Simulation summary

- Na2Li2Cl3Br (P4/mmm): BEEF-vdW (remark: doubtful: the cell and its end members may not have kept one structure) enthalpy of mixing ΔH_mix from the Pm-3m end members Li4Cl3Br and Na4Cl3Br 30.17 meV per atom